Simulation summary

Zn2Al3 (P-3m1), (11-20) surface, 9.8 Å film by HSE06 -> mean density of states in a window of roughly ±0.2 eV centred on E$_F$ 0.343 states/eV per atom
V$_3$Au$_2$ (#139), (110) surface plane, 6.5 Å film by HISS -> mean density of states in a window of roughly ±0.2 eV centred on E$_F$ 0.462 states/eV per atom
Y$_2$RhGa$_3$ (#194), (10$\bar{1}$0) surface plane, 9.4 Å film by r2SCAN+rVV10 -> mean density of states in a window of roughly ±0.2 eV centred on E$_F$ 0.430 states/eV per atom
Ba$_3$Pd$_2$Zn$_4$ (#12) by LDA -> mean density of states in a window of roughly ±0.2 eV centred on E$_F$ 0.601 states/eV per atom
Sc6CN2 (C2/m), (100) surface, 13.7 Å film by HSE06 -> mean density of states in a window of roughly ±0.2 eV centred on E$_F$ 0.507 states/eV per atom
MnFe$_3$Ni (#107), (110) surface plane, 5.9 Å film by PBEsol (remark: doubtful) -> mean density of states in a window of roughly ±0.2 eV centred on E$_F$ 1.268 states/eV per atom, spin polarisation in the vicinity of the Fermi level -44.69 %, largest on-site spin moment 2.772 Bohr magnetons
Mg$_2$CuAl (#194) by PBEsol -> mean density of states in a window of roughly ±0.2 eV centred on E$_F$ 0.268 states/eV per atom
MnFe$_2$Ni$_3$ (#123) by r²SCAN -> mean density of states in a window of roughly ±0.2 eV centred on E$_F$ 0.545 states/eV per atom, spin polarisation in the vicinity of the Fermi level -39.92 %, largest on-site spin moment 3.413 Bohr magnetons